MgZnHgO₃ (space group P2/m); DFT (PBEsol) (remark: doubtful); static dielectric constant: 15.3
LiVTe₂ (space group P6₃/mmc), ε_biax = +2% in the (0001) plane, all other strains zero; DFT (PBEsol); lowest optical phonon at the zone centre (negative if imaginary): 33.56 cm⁻¹
InAlPAs (space group P3m1), under +3% shear between [1-100] and [0001]; r2SCAN meta-GGA; mean distance to the nearest neighbour: 2.457 Å; shortest distance from In to its first shell of neighbours: 2.524 Å; longest distance from In to its first shell of neighbours: 2.644 Å
GaAlInB₂N₅ (space group Cm), (001) biaxial strain, ε = -0.8%; HSE06 hybrid DFT; calculated smallest direct gap: 3.269 eV
Ba₂ZrTaO₆ (space group P4/mmm); HSE06 hybrid DFT; calculated band gap: 0.00 eV
Ir₂Si (space group Fm-3m); DFT (PBEsol); bulk modulus: 276 GPa
Fe₂As₂O₇ (space group C2/m); PET-OMat-S (machine-learned potential) (remark: doubtful: it relaxed to a cell whose proportions differ from the given one's by over 8%); bulk modulus: 105 GPa
Ba₃Sr₃Se₂Te₄ (space group C2); r2SCAN+D3(BJ) (remark: doubtful: it includes the strain energy of another functional's geometry); formation energy: -2.17 eV per atom
HfTaF₆ (space group Fm-3m); DFT-LDA (remark: doubtful: a missing or small moment may come from starting with too little spin, or none); density of states within about 0.2 eV of the Fermi level: 0.893 states/eV per atom
SnC (space group P42/mnm), +1% uniaxial strain along [001]; r2SCAN meta-GGA; lattice constant a: 6.133 Å; lattice constant c: 3.601 Å; density: 6.409 g/cm³; mean distance to the nearest neighbour: 2.165 Å; shortest distance from C to its first shell of neighbours: 2.165 Å; longest distance from C to its first shell of neighbours: 2.217 Å
HfTi3Ge2 (space group Fmm2); r2SCAN meta-GGA; volume: 17.0 Å³ per atom
ZrTiPd (space group P4/nmm); DFT (PBEsol); formation energy: -0.46 eV per atom
SrTaN₂ (space group R-3m); HISS; density of states within about 0.2 eV of the Fermi level: 0.268 states/eV per atom; mean Fermi velocity: 7.007 10⁵ m/s
Sc2InAlN4 (space group P4mm), +2.25% biaxial strain in the (001) plane; r2SCAN meta-GGA; calculated band gap: 0.67 eV
Cd4S3Se (space group Cm); rev-vdW-DF2; volume: 26.9 Å³ per atom
AlB₂N₃ (space group Cmc2₁), (001) biaxial strain, ε = +3%; HSE06 hybrid DFT; calculated smallest direct gap: 5.539 eV
Hg4SSe2Te (space group I-42m); PET-OMat-S (machine-learned potential); formation energy: -0.16 eV per atom
AlInAsSb (space group R3m); r2SCAN meta-GGA (remark: without LO-TO splitting); highest zone-center phonon frequency: 350 cm⁻¹
Pb3MgS2Se2 (space group R-3m); MACE-MPA-0 (machine-learned potential); bulk modulus: 50 GPa
MgCd₃Te₄ (space group Amm2); DFT (PBEsol) (remark: doubtful); mean electronic relative permittivity: 7.897; long-wavelength refractive index (mean over directions): 2.810
Ca₂CuB (space group R3m); DFT (PBEsol); resistivity times mean free path, ρλ (in the basal plane): 15.15 10⁻¹⁶ Ω m²; Poisson's ratio (Hill average): 0.326
NaZnSb (space group P6₃/mmc); DFT (PBEsol); hole mass (harmonic mean over directions): 0.108 m_e; shear modulus (Hill average): 19.92 GPa; Young's modulus (Hill average): 49.18 GPa; elastic constant C11: 110.0 GPa; elastic constant C12: 38.86 GPa
Ta₃Pd (space group Pm-3n); rev-vdW-DF2; density of states within about 0.2 eV of the Fermi level: 1.064 states/eV per atom
Ca₃AlO (space group Pm-3m), uniaxial [110] strain of +1%; DFT-LDA (remark: doubtful: the k-mesh, or the interpolation on it, may be too coarse); volume: 21.5 Å³ per atom
GaPS₂Se₂ (space group P1); DFT (PBEsol); volume: 23.7 Å³ per atom
IrPtCuGa (space group F-43m); r2SCAN+rVV10+SOC; formation energy: -0.31 eV per atom
Ba₂Cu₃ (space group R-3m); r2SCAN+SOC; formation energy: 0.08 eV per atom
wurtzite BeSe (space group P63mc), +1.5% shear strain between [1-100] and [11-20]; PBEsol+D3; calculated smallest direct gap: 3.964 eV [measured: unstrained BeSe (zincblende, F-43m): smallest direct gap = 5.5 eV (direct gap at zone centre)]
Ga2Al3PN4 (space group R3m); r2SCAN meta-GGA; density of states within about 0.2 eV of the Fermi level: 0.076 states/eV per atom
Sc₂Co₅IrB₄ (space group Cmmm); HSE06 hybrid DFT; formation energy: -0.40 eV per atom
Si2Sb2Te3Se3 (space group P1); DFT-LDA; mean electron effective mass: 0.12 electron masses
Ba₂HfZrO₆ (space group Fm-3m), (001) biaxial strain, ε = -1%; MACE-MPA-0+D3(BJ) (machine-learned potential); energy relative to the unstrained cell: 3.343 meV/atom; mean in-plane stress, positive in tension: -3.678 GPa